First-principles data

[rev-vdW-DF2] Sc₂H₂FBr₃ (P3m1): calculated lowest direct bandgap = 2.935 eV
[optB88-vdW] PbSnS₂ (Amm2), +2% (001) biaxial strain (remark: doubtful: the k-points may have missed a band edge, or a crossing of bands): calculated bandgap energy = 0.93 eV [lab value: unstrained PbSnS2 (Pnma): optical gap 1.05 eV]
[PBEsol] Sc₃InAlN₅ (R3m), +1.5% (101̄0) biaxial strain: average volume per atom = 11.1 A^3/atom
[r2SCAN] Zn₄TeSSe₂ (Cm), +2.4% axial strain in the [010] direction: strain energy E_s = 3.147 meV atom⁻¹, uniaxial stress (tension positive) = 1.815 GPa